According to r2SCAN+rVV10, the reaction Mg-O + H2O → Mg-OH + H-O of one molecule with one Mg-O bond in MgSiO3 (amorphous) (at one 3.04 Å bond picked as typical, with the attacked Mg bonded to 5 O, and the leaving O to 2 Si at angles of 77° and 149° to the bond, at the transition state) (remark: a learned potential made the glass; other bonds change too; the attacked bond doesn't fully break) has a Bader charge on the attacked Mg atom of 1.70 e, an AIM charge on the departing oxygen atom of -1.51 e, a net Bader charge on the reacting molecule's O of -1.40 e and a Bader charge q(H) of the transferred atom of 0.66 e. At the r2SCAN+rVV10 level, the reaction Mg-O + H2O → Mg-OH + H-O of one molecule with one Mg-O bond in CaMgSi2O6 (amorphous) (at one 1.97 Å bond picked as typical, with the attacked Mg bonded to 6 O, and the leaving O to 1 Si, 1 Mg and 1 Ca at angles of 101° and 129° to the bond, with the molecule beside it, before it reacts) (remark: a learned potential made the glass; other bonds change too) shows a Bader charge on the attacked Mg atom of 1.69 e, an AIM charge on the departing oxygen atom of -1.61 e, a net Bader charge on the reacting molecule's O of -1.38 e and a Bader charge q(H) of the transferred atom of 0.67 e.